Computed values

Crystal  Symmetry  Case  Functional  Remark  Result
Tl2CuMnCl6  No. 12  spins 120° spiral  DFT (LDA)  -  net spin moment 0.00 μB/atom
ZrSiS4  I41/amd  -  hybrid DFT (HSE06)  -  calculated direct band gap 2.710 eV
CdBe4S2Se3  I-4m2  -  DFT-PBEsol  -  hole effective mass (harmonic mean over directions) 0.711 mₑ; G_H 41.32 GPa; VRH Young's modulus 105.5 GPa; elastic modulus C11 142.8 GPa; elastic modulus C12 29.43 GPa
HgSnAs2  No. 8  -  PBEsol+D3  -  DOS within ~0.2 eV of E_F 0.228 states/eV per atom; average Fermi velocity 4.363 10⁵ m/s
AsInS2  No. 160  -  TPSSh  -  calculated VBM–CBM gap 0.89 eV
CoSi2  No. 58  -  OFR2  -  DOS within ~0.2 eV of E_F 0.361 states/eV per atom; ΔE relative to I4/mcm 116.7 meV/atom
Hf2Co3Si4  P-3m1  -  PET-OMat-S (machine-learned potential)  -  incompressibility 140 GPa
Zr2FeAl3  No. 194  -  MACE-MPA-0 (machine-learned potential)  not the ground state  incompressibility 124 GPa
Al4B2N2As3P  No. 1  -  hybrid DFT (HSE06)  -  unit cell dimension a 5.949 Å; lattice constant b 6.041 Å; c-axis lattice parameter 6.041 Å; ρ_calc 3.872 g/cm³; average nearest-neighbor distance 1.869 Å; shortest B nearest-neighbour distance 1.539 Å
Mn3Zn11  No. 71  -3% biaxial strain in the (001) plane  DFT (r2SCAN)  doubtful  energy relative to the unstrained structure 17.38 meV/atom; half-trace of the in-plane stress tensor (compression negative) -6.632 GPa
BeCd2SSe2  No. 8  -  hybrid DFT (HSE06)  -  ρ_calc 5.038 g/cm³; average nearest-neighbor distance 2.303 Å; unit cell dimension a 13.30 Å; lattice constant b 3.995 Å; c-axis lattice parameter 5.817 Å; interaxial angle β in the conventional cell 115.3 °
Zn5MnPt6  No. 71  -  DFT (r2SCAN)  not the ground state  speed of sound (longitudinal, polycrystalline) 4.381 km/s; S-wave velocity of the polycrystalline material 2.184 km/s; θ_D^el 300.8 K